We ran r²SCAN on Rb3Ca2F7 (I4/mmm) and found that its occupation n_4p per Rb atom is 6.0, its occupied Rb 4p band center relative to the valence band maximum is -7.21 eV, its occupation n_2p per F atom is 5.8 and its occupied F 2p band center relative to the valence band maximum is -0.75 eV.

When Mg3Pd3In (R-3m, no. 166) is calculated with r²SCAN, the occupation n_4d per Pd atom is 9.6, the centroid of the occupied Pd 4d PDOS (EF = 0) is -3.48 eV, the occupation n_5s per In atom is 1.3, the centroid of the occupied In 5s PDOS (EF = 0) is -6.42 eV, the occupation n_5p per In atom is 2.8 and the centroid of the occupied In 5p PDOS (EF = 0) is -3.10 eV.

When Ba2Pd6AgSb (C2/m, no. 12) is calculated with r²SCAN, the occupation n_5p per Ba atom is 6.0, the centroid of the occupied Ba 5p PDOS (EF = 0) is -13.48 eV, the occupation n_4d per Pd atom is 9.5, the centroid of the occupied Pd 4d PDOS (EF = 0) is -2.52 eV, the occupation n_4d per Ag atom is 9.8 and the centroid of the occupied Ag 4d PDOS (EF = 0) is -4.56 eV.

When Y2RhCu (P4/mmm, no. 123) is calculated with r²SCAN, the occupation n_4d per Y atom is 2.1, the centroid of the occupied Y 4d PDOS (EF = 0) is -2.24 eV, the occupation n_4d per Rh atom is 8.4, the centroid of the occupied Rh 4d PDOS (EF = 0) is -2.37 eV, the occupation n_3d per Cu atom is 9.7 and the centroid of the occupied Cu 3d PDOS (EF = 0) is -3.28 eV.

When CH2N5Rb (Pnma, no. 62) is calculated with r²SCAN+rVV10, the occupation n_4p per Rb atom is 6.0, the occupied Rb 4p band center relative to the valence band maximum is -9.45 eV, the occupation n_2p per C atom is 2.1, the occupied C 2p band center relative to the valence band maximum is -6.10 eV, the occupation n_2p per N atom is 3.6 and the occupied N 2p band center relative to the valence band maximum is -4.14 eV.

We ran r²SCAN+rVV10 on Rb3BiSc2Se6 (C2/m, no. 12) and found that its occupation n_4p per Rb atom is 6.0, its occupied Rb 4p band center relative to the valence band maximum is -10.80 eV, its occupation n_6s per Bi atom is 2.0, its occupied Bi 6s band center relative to the valence band maximum is -9.81 eV, its occupation n_6p per Bi atom is 2.2 and its occupation n_3d per Sc atom is 1.6.

When Sn2GeI6 (P-31m) is calculated with r²SCAN+rVV10, the occupation n_5p per I atom is 5.2 and the occupied I 5p band center relative to the valence band maximum is -2.19 eV.

When GdLu7O12 (I212121) is calculated with r²SCAN, the occupation n_5d per Gd atom is 1.2, the occupied Gd 5d band center relative to the valence band maximum is -2.58 eV, the occupation n_4f per Gd atom is 7.1, the occupied Gd 4f band center relative to the valence band maximum is -1.99 eV, the occupation n_5d per Lu atom is 1.2 and the occupied Lu 5d band center relative to the valence band maximum is -2.59 eV.

When K8OI3Cl3 (R-3m, no. 166) is calculated with r²SCAN+rVV10, the occupation n_3p per Cl atom is 5.8 and the occupied Cl 3p band center relative to the valence band maximum is -3.48 eV.

We ran r²SCAN on Ta5Ir4Au (P4/mmm, no. 123) and found that its occupation n_5d per Ta atom is 4.0, its centroid of the occupied Ta 5d PDOS (EF = 0) is -2.82 eV, its occupation n_5d per Ir atom is 7.9, its centroid of the occupied Ir 5d PDOS (EF = 0) is -3.44 eV, its occupation n_5d per Au atom is 9.5 and its centroid of the occupied Au 5d PDOS (EF = 0) is -5.53 eV.

We ran r²SCAN on Ta2NiGa3 (P6_3/mmc, no. 194) and found that its occupation n_5d per Ta atom is 4.1, its centroid of the occupied Ta 5d PDOS (EF = 0) is -2.19 eV, its occupation n_3d per Ni atom is 8.8, its centroid of the occupied Ni 3d PDOS (EF = 0) is -2.19 eV, its occupation n_4s per Ga atom is 0.9 and its centroid of the occupied Ga 4s PDOS (EF = 0) is -7.95 eV.

We ran r²SCAN on Ti2NiAl (P4/mmm) and found that its occupation n_3d per Ti atom is 3.0, its centroid of the occupied Ti 3d PDOS (EF = 0) is -1.78 eV, its occupation n_3d per Ni atom is 8.8, its centroid of the occupied Ni 3d PDOS (EF = 0) is -2.38 eV, its occupation n_3p per Al atom is 2.5 and its centroid of the occupied Al 3p PDOS (EF = 0) is -3.10 eV.

When ScPd3Ga3 (R-3, no. 148) is calculated with r²SCAN, the occupation n_3d per Sc atom is 1.8, the centroid of the occupied Sc 3d PDOS (EF = 0) is -2.55 eV, the occupation n_4d per Pd atom is 9.3, the centroid of the occupied Pd 4d PDOS (EF = 0) is -3.70 eV, the occupation n_4s per Ga atom is 1.1 and the centroid of the occupied Ga 4s PDOS (EF = 0) is -6.88 eV.

We ran r²SCAN on Sc2MgRh3 (P-3m1, no. 164) and found that its occupation n_3d per Sc atom is 1.8, its centroid of the occupied Sc 3d PDOS (EF = 0) is -2.47 eV, its occupation n_4d per Rh atom is 8.6 and its centroid of the occupied Rh 4d PDOS (EF = 0) is -2.40 eV.

When Cs2NpPuSe4 (P2/m, no. 10) is calculated with r²SCAN+rVV10, the occupation n_5p per Cs atom is 6.0, the occupied Cs 5p band center relative to the valence band maximum is -9.58 eV, the occupation n_6d per Np atom is 1.9, the occupation n_5f per Np atom is 4.2, the occupied Np 5f band center relative to the valence band maximum is -0.71 eV and the occupation n_6d per Pu atom is 2.0.

We ran r²SCAN+rVV10 on Ni2CoTe3 (P21/m) and found that its occupation n_3d per Ni atom is 8.9, its centroid of the occupied Ni 3d PDOS (EF = 0) is -2.19 eV, its occupation n_3d per Co atom is 7.8, its centroid of the occupied Co 3d PDOS (EF = 0) is -2.26 eV, its occupation n_5s per Te atom is 1.9 and its centroid of the occupied Te 5s PDOS (EF = 0) is -11.84 eV.

When Zr3NbC2N2 (R-3m) is calculated with r²SCAN, the occupation n_2p per N atom is 4.2 and the centroid of the occupied N 2p PDOS (EF = 0) is -5.11 eV.

When LaInO3 (Imma, no. 74) is calculated with r²SCAN, the occupation n_5p per In atom is 0.7, the occupied In 5p band center relative to the valence band maximum is -2.85 eV, the occupation n_2p per O atom is 4.9 and the occupied O 2p band center relative to the valence band maximum is -1.70 eV.

When Mg17In12 (I-43m, no. 217) is calculated with r²SCAN, the occupation n_5s per In atom is 1.4, the centroid of the occupied In 5s PDOS (EF = 0) is -5.76 eV, the occupation n_5p per In atom is 3.0 and the centroid of the occupied In 5p PDOS (EF = 0) is -3.05 eV.

We ran r²SCAN+rVV10 on CsK2As (Fm-3m, no. 225) and found that its occupation n_5p per Cs atom is 5.9, its occupied Cs 5p band center relative to the valence band maximum is -10.17 eV, its occupation n_3p per K atom is 6.0, its occupied K 3p band center relative to the valence band maximum is -14.92 eV, its occupation n_4s per As atom is 1.8 and its occupied As 4s band center relative to the valence band maximum is -8.40 eV.

When C14H20O2 (P-1, no. 2) is calculated with r²SCAN+rVV10, the occupation n_2p per C atom is 2.9, the occupied C 2p band center relative to the valence band maximum is -4.12 eV, the occupation n_1s per H atom is 0.7, the occupied H 1s band center relative to the valence band maximum is -4.59 eV, the occupation n_2p per O atom is 4.7 and the occupied O 2p band center relative to the valence band maximum is -3.81 eV.

When Ti6Ni5Ga (P-1, no. 2) is calculated with r²SCAN, the occupation n_3d per Ti atom is 2.9, the centroid of the occupied Ti 3d PDOS (EF = 0) is -2.00 eV, the occupation n_3d per Ni atom is 8.8, the centroid of the occupied Ni 3d PDOS (EF = 0) is -2.44 eV, the occupation n_4s per Ga atom is 1.3 and the centroid of the occupied Ga 4s PDOS (EF = 0) is -7.19 eV.

When Ba2GaSe4 (P21/m) is calculated with r²SCAN+rVV10, the occupation n_5p per Ba atom is 6.0, the centroid of the occupied Ba 5p PDOS (EF = 0) is -12.65 eV, the occupation n_4s per Ga atom is 1.0, the centroid of the occupied Ga 4s PDOS (EF = 0) is -7.54 eV, the occupation n_4p per Ga atom is 1.9 and the occupation n_4p per Se atom is 4.9.

When MgPd3P2 (C2/m, no. 12) is calculated with r²SCAN, the occupation n_4d per Pd atom is 9.2, the centroid of the occupied Pd 4d PDOS (EF = 0) is -3.85 eV, the occupation n_3p per P atom is 3.8 and the centroid of the occupied P 3p PDOS (EF = 0) is -4.48 eV.